Computed values

indium gallium oxide (amorphous, 2 In per 1 Ga), O atom (bonded to 3 In and 1 Ga; 3.12 Å from the defect) at an O vacancy holding one H (charge +1; as H on metal; the missing O was bonded to 4 In; nearest metals In at 2.0 Å, In at 2.3 Å, In at 2.4 Å, In at 2.5 Å and In at 3.3 Å) by HSE06 on r2SCAN geometries (remark: such values missed their lab check; a learned potential made the glass; includes a lasting rearrangement of the glass; the sign means little, as η is near 1) -> ¹⁷O C_Q -2.27 MHz
amorphous indium gallium zinc oxide with an atomic ratio of In:Ga:Zn = 2:1:2, O atom (neighbours Ga at 1.89 Å (which has 5 O), Zn at 1.90 Å (4 O), Zn at 1.91 Å (5 O); 3.95 Å from the defect) at an O vacancy (charge 0; the missing O was bonded to 1 In and 3 Zn; nearest metals Zn at 1.5 Å, In at 1.9 Å, Zn at 2.3 Å, Zn at 2.5 Å and Zn at 3.7 Å) by DFT-r2SCAN (remark: such values missed their lab check; a learned potential made the glass) -> ¹⁷O C_Q 3.92 MHz, η (EFG) 0.35
amorphous indium gallium zinc oxide with an atomic ratio of In:Ga:Zn = 1:4:1, O atom (bonded to 2 Ga at 1.85 to 1.88 Å), non-defective cell, melt-quench realization 7 by LAK on r2SCAN geometries (remark: such values missed their lab check; a learned potential made the glass) -> ¹⁷O C_Q 5.57 MHz
amorphous indium gallium zinc oxide with an atomic ratio of In:Ga:Zn = 5:1:3, O atom (bonded to 2 In and 2 Zn; 2.80 Å from the defect) at an O vacancy (charge +2; the missing O was bonded to 2 In and 2 Zn; nearest metals In at 2.1 Å, Zn at 2.4 Å, In at 2.6 Å, Zn at 2.8 Å and Zn at 2.8 Å) by LAK on r2SCAN geometries (remark: such values missed their lab check; a learned potential made the glass; includes a lasting rearrangement of the glass) -> ¹⁷O C_Q 2.07 MHz
indium zinc oxide (amorphous, 1 In per 1 Zn), O atom (bonded to 2 In and 2 Zn; 2.86 Å from the defect) at an O vacancy holding two H (charge +2; as one H on metal and a hydroxyl; the missing O was bonded to 3 In and 1 Zn; nearest metals Zn at 1.8 Å, In at 2.2 Å, In at 2.3 Å, In at 2.8 Å and In at 3.0 Å) by DFT-r2SCAN (remark: such values missed their lab check; a learned potential made the glass) -> ¹⁷O C_Q 1.68 MHz, η (EFG) 0.85
gallium zinc oxide (amorphous, 1 Ga per 1 Zn), O atom (bonded to 2 Ga and 1 Zn; 3.74 Å from the defect) at an O vacancy with one H 2.5 Å away (charge -1; as H on metal; the missing O was bonded to 1 Ga and 2 Zn; the metals nearest to the vacant site are Ga at 1.6 Å, Zn at 1.7 Å, Zn at 2.2 Å, Ga at 2.9 Å and Ga at 3.3 Å) by HSE06 on r2SCAN geometries (remark: such values missed their lab check; a learned potential made the glass; metals trap two of the electrons) -> ¹⁷O C_Q 4.62 MHz
amorphous In-Zn oxide (In:Zn = 1:3), O atom (bonded to 1 In and 3 Zn; 2.78 Å from the defect) at an O vacancy (charge 0; the missing O was bonded to 2 In and 1 Zn; nearest metals In at 2.0 Å, In at 2.1 Å, Zn at 2.6 Å, Zn at 2.8 Å and Zn at 3.4 Å) by HSE06 on r2SCAN geometries (remark: such values missed their lab check; a learned potential made the glass; it may ionize in a larger cell) -> ¹⁷O C_Q -2.40 MHz
amorphous In-Ga oxide (In:Ga = 1:2), O atom (bonded to 1 In and 3 Ga at 1.86 to 2.23 Å), defect-free, quenched sample 8 by LAK on r2SCAN geometries (remark: such values missed their lab check; a learned potential made the glass) -> ¹⁷O C_Q 2.42 MHz
gallium zinc oxide (amorphous, 1 Ga per 5 Zn), O atom (neighbours Ga at 1.83 Å (which has 4 O), Zn at 1.93 Å (4 O), Zn at 2.03 Å (4 O), Zn at 2.06 Å (3 O); 2.45 Å from the defect) at an O vacancy holding one H (charge +1; as H on metal; the missing O was bonded to 1 Ga and 2 Zn; nearest metals Zn at 1.7 Å, Zn at 1.9 Å, Ga at 2.4 Å, Zn at 2.8 Å and Zn at 2.8 Å) by HSE06 on r2SCAN geometries (remark: such values missed their lab check; a learned potential made the glass) -> ¹⁷O C_Q -3.09 MHz, η (EFG) 0.32
amorphous In-Zn oxide (In:Zn = 5:1), O atom (bonded to 3 In and 1 Zn; 2.80 Å from the defect) at an O vacancy holding two H (charge 0; as two H on metals; the missing O was bonded to 3 In; nearest metals In at 2.0 Å, In at 2.3 Å, In at 2.5 Å, Zn at 2.9 Å and In at 3.4 Å) by LAK on r2SCAN geometries (remark: such values missed their lab check; a learned potential made the glass) -> ¹⁷O C_Q 2.65 MHz
indium gallium oxide (amorphous, 3 In per 1 Ga), O atom (bonded to 2 In and 2 Ga at 1.87 to 2.45 Å), non-defective cell, melt-quench realization 6 by LAK on r2SCAN geometries (remark: such values missed their lab check; a learned potential made the glass) -> ¹⁷O C_Q 2.87 MHz
indium zinc oxide (amorphous, 2 In per 1 Zn), O atom (bonded to 3 In and 1 Zn; 3.55 Å from the defect) at interstitial H (charge -1; as H on metal; nearest metals Zn at 1.6 Å, Zn at 2.4 Å, In at 2.7 Å, In at 3.3 Å and In at 3.4 Å) by DFT-r2SCAN (remark: such values missed their lab check; a learned potential made the glass; usually not the lowest form at this charge; the sign means little, as η is near 1) -> ¹⁷O C_Q -1.48 MHz, η (EFG) 0.94
amorphous indium gallium zinc oxide with an atomic ratio of In:Ga:Zn = 1:3:6, O atom (bonded to 2 Ga and 1 Zn; 2.42 Å from the defect) at interstitial H (charge -1; as H on metal; nearest metals Ga at 1.6 Å, Ga at 2.0 Å, Ga at 2.9 Å, In at 3.0 Å and Zn at 3.3 Å) by LAK on r2SCAN geometries (remark: such values missed their lab check; a learned potential made the glass; usually not the lowest form at this charge) -> ¹⁷O C_Q 5.37 MHz
amorphous indium gallium zinc oxide with an atomic ratio of In:Ga:Zn = 2:1:3, O atom (bonded to 1 In and 3 Zn at 1.93 to 2.14 Å), non-defective cell, melt-quench realization 5 by LAK on r2SCAN geometries (remark: such values missed their lab check; a learned potential made the glass) -> ¹⁷O C_Q -1.53 MHz
amorphous In-Ga-Zn oxide (In:Ga:Zn = 2:1:1), O atom (bonded to 2 Ga and 1 Zn; 3.07 Å from the defect) at an O vacancy with one H 2.1 Å away (charge -1; as H on metal; the missing O was bonded to 2 In and 1 Ga; the metals nearest to the vacant site are Ga at 1.5 Å, In at 1.7 Å, In at 2.3 Å, Ga at 3.8 Å and In at 3.9 Å) by DFT-r2SCAN (remark: such values missed their lab check; a learned potential made the glass; metals trap two of the electrons, and in HSE06 such forms are almost never as stable as charge +1; the sign means little, as η is near 1) -> ¹⁷O C_Q 4.77 MHz, η (EFG) 1
amorphous indium gallium zinc oxide with an atomic ratio of In:Ga:Zn = 1:2:1, O atom (bonded to 1 In, 1 Ga and 1 Zn; 3.29 Å from the defect) at an O vacancy holding one H (charge -1; as H on metal; the missing O was bonded to 1 In, 1 Ga and 1 Zn; nearest metals Ga at 1.6 Å, Zn at 1.7 Å, In at 2.5 Å, Zn at 3.2 Å and Ga at 3.2 Å) by LAK on r2SCAN geometries (remark: such values missed their lab check; a learned potential made the glass; metals trap two of the electrons, and in HSE06 such forms are almost never as stable as charge +1) -> ¹⁷O C_Q 4.97 MHz
amorphous form of In₂O₃, O atom (bonded to 4 In; 2.59 Å from the defect) at interstitial H (charge -1; as a hydroxyl; nearest metals In at 2.5 Å, In at 2.6 Å, In at 2.7 Å, In at 2.9 Å and In at 3.0 Å) by DFT-r2SCAN (remark: such values missed their lab check; a learned potential made the glass; it may ionize in a larger cell; metals trap two of the electrons, and in HSE06 such forms are almost never as stable as charge +1; the sign means little, as η is near 1) -> ¹⁷O C_Q 1.04 MHz, η (EFG) 0.93
amorphous In-Ga-Zn oxide (In:Ga:Zn = 4:1:1), O atom (bonded to 3 In; 2.79 Å from the defect) at an O vacancy holding two H (charge +2; as one H on metal and a hydroxyl; the missing O was bonded to 4 In; nearest metals In at 2.1 Å, In at 2.3 Å, In at 2.5 Å, In at 2.6 Å and Ga at 3.3 Å) by HSE06 on r2SCAN geometries (remark: such values missed their lab check; a learned potential made the glass) -> ¹⁷O C_Q 6.32 MHz
amorphous indium gallium zinc oxide with an atomic ratio of In:Ga:Zn = 2:3:1, O atom (bonded to 2 In and 1 Ga; to 2 In, 1 Ga and 1 Zn without the defect; 1.78 Å from the defect) at interstitial H (charge -1; as a hydroxyl; nearest metals Zn at 2.4 Å, Ga at 2.6 Å, In at 2.7 Å, In at 2.8 Å and Ga at 3.0 Å) by LAK on r2SCAN geometries (remark: such values missed their lab check; a learned potential made the glass; it may ionize in a larger cell; metals trap two of the electrons, and in HSE06 such forms are almost never as stable as charge +1) -> ¹⁷O C_Q 3.59 MHz
amorphous Ga-Zn oxide (Ga:Zn = 1:2), O atom (bonded to 1 Ga and 3 Zn at 1.88 to 2.20 Å), defect-free, quenched sample 3 by LAK on r2SCAN geometries (remark: such values missed their lab check; a learned potential made the glass) -> ¹⁷O C_Q 2.72 MHz
indium gallium oxide (amorphous, 1 In per 5 Ga), O atom (bonded to 3 Ga; 3.11 Å from the defect) at interstitial H (charge -1; as a hydroxyl; nearest metals Ga at 2.3 Å, Ga at 2.5 Å, Ga at 2.6 Å, Ga at 2.7 Å and Ga at 2.9 Å) by DFT-r2SCAN (remark: such values missed their lab check; a learned potential made the glass; metals trap two of the electrons, and in HSE06 such forms are almost never as stable as charge +1; includes a lasting rearrangement of the glass) -> ¹⁷O C_Q 5.98 MHz, η (EFG) 0.29
amorphous indium gallium zinc oxide with an atomic ratio of In:Ga:Zn = 3:2:1, O atom (bonded to 1 In, 1 Ga and 1 Zn; 3.94 Å from the defect) at an O vacancy holding one H (charge -1; as H on metal; the missing O was bonded to 3 In; nearest metals In at 1.9 Å, In at 2.0 Å, In at 2.4 Å, In at 3.0 Å and Ga at 3.5 Å) by DFT-r2SCAN (remark: such values missed their lab check; a learned potential made the glass; metals trap two of the electrons, and in HSE06 such forms are almost never as stable as charge +1) -> ¹⁷O C_Q 4.58 MHz, η (EFG) 0.26
indium gallium oxide (amorphous, 1 In per 1 Ga), O atom (bonded to 1 In and 2 Ga; 2.70 Å from the defect) at interstitial H (charge -1; as H on metal; nearest metals Ga at 1.8 Å, In at 1.9 Å, In at 3.0 Å, In at 3.6 Å and In at 3.7 Å) by LAK on r2SCAN geometries (remark: such values missed their lab check; a learned potential made the glass; usually not the lowest form at this charge; includes a lasting rearrangement of the glass) -> ¹⁷O C_Q -5.64 MHz
indium zinc oxide (amorphous, 1 In per 5 Zn), O atom (bonded to 1 In and 3 Zn at 1.95 to 2.29 Å), non-defective cell, melt-quench realization 6 by LAK on r2SCAN geometries (remark: such values missed their lab check; a learned potential made the glass) -> ¹⁷O C_Q -2.81 MHz
amorphous indium gallium zinc oxide with an atomic ratio of In:Ga:Zn = 3:1:2, O atom (bonded to 2 In and 2 Zn; 3.89 Å from the defect) at interstitial H (charge -1; as H on metal; nearest metals Zn at 1.6 Å, Zn at 1.8 Å, Zn at 3.0 Å, Zn at 3.6 Å and Ga at 3.7 Å) by DFT-r2SCAN (remark: such values missed their lab check; a learned potential made the glass; usually not the lowest form at this charge; includes a lasting rearrangement of the glass; the sign means little, as η is near 1) -> ¹⁷O C_Q -1.68 MHz, η (EFG) 0.97
amorphous indium gallium zinc oxide with an atomic ratio of In:Ga:Zn = 10:1:1, O atom (bonded to 3 In; 3.52 Å from the defect) at an O vacancy with one H 3.1 Å away (charge -1; as H on metal; the missing O was bonded to 4 In; the metals nearest to the vacant site are In at 1.7 Å, In at 1.9 Å, In at 2.2 Å, In at 3.1 Å and In at 3.7 Å) by LAK on r2SCAN geometries (remark: such values missed their lab check; a learned potential made the glass; it may ionize in a larger cell; metals trap two of the electrons, and in HSE06 such forms are almost never as stable as charge +1) -> ¹⁷O C_Q 4.10 MHz
amorphous indium gallium zinc oxide with an atomic ratio of In:Ga:Zn = 1:1:2, O atom (bonded to 1 Ga and 2 Zn; 2.82 Å from the defect) at interstitial H (charge -1; as H on metal; nearest metals Zn at 1.6 Å, Zn at 1.9 Å, Ga at 2.5 Å, Zn at 2.6 Å and Ga at 3.0 Å) by LAK on r2SCAN geometries (remark: such values missed their lab check; a learned potential made the glass; usually not the lowest form at this charge) -> ¹⁷O C_Q -2.92 MHz
amorphous In-Ga-Zn oxide (In:Ga:Zn = 1:3:2), O atom (bonded to 1 Ga and 3 Zn; 3.01 Å from the defect) at an O vacancy with one H 2.1 Å away (charge -1; as H on metal; the missing O was bonded to 1 In, 1 Ga and 1 Zn; the metals nearest to the vacant site are Zn at 1.5 Å, Ga at 1.6 Å, In at 2.4 Å, Ga at 3.1 Å and Zn at 3.3 Å) by HSE06 on r2SCAN geometries (remark: such values missed their lab check; a learned potential made the glass; the structure isn't a minimum in HSE06; metals trap two of the electrons, and in HSE06 such forms are almost never as stable as charge +1) -> ¹⁷O C_Q -3.61 MHz
amorphous form of Ga₂O₃, O atom (bonded to 3 Ga; 2.89 Å from the defect) (the higher in coupling of 2 such) at interstitial H (charge -1; as a hydroxyl; nearest metals Ga at 2.5 Å, Ga at 2.6 Å, Ga at 2.9 Å, Ga at 3.2 Å and Ga at 3.2 Å) by DFT-r2SCAN (remark: such values missed their lab check; a learned potential made the glass; it may ionize in a larger cell; metals trap two of the electrons) -> ¹⁷O C_Q 5.93 MHz, η (EFG) 0.24
amorphous InGaZnO₄ quenched at 270 K/ps, O atom (bonded to 1 In, 1 Ga and 2 Zn; 2.60 Å from the defect) at an O vacancy holding one H (charge -1; as H on metal; the missing O was bonded to 1 In, 1 Ga and 2 Zn; nearest metals Ga at 1.7 Å, Zn at 1.9 Å, In at 2.1 Å, Zn at 2.2 Å and Zn at 3.4 Å) by LAK on r2SCAN geometries (remark: such values missed their lab check; a learned potential made the glass; metals trap two of the electrons, and in HSE06 such forms are almost never as stable as charge +1) -> ¹⁷O C_Q 2.09 MHz
gallium zinc oxide (amorphous, 2 Ga per 1 Zn), O atom (bonded to 3 Ga and 1 Zn at 1.85 to 2.40 Å), non-defective cell, melt-quench realization 3 by LAK on r2SCAN geometries (remark: such values missed their lab check; a learned potential made the glass) -> ¹⁷O C_Q 3.48 MHz
gallium zinc oxide (amorphous, 5 Ga per 1 Zn), O atom (bonded to 1 Ga and 2 Zn at 1.81 to 2.13 Å), non-defective cell, melt-quench realization 5 by r2SCAN with semicore states (remark: such values missed their lab check; a learned potential made the glass) -> ¹⁷O C_Q 4.86 MHz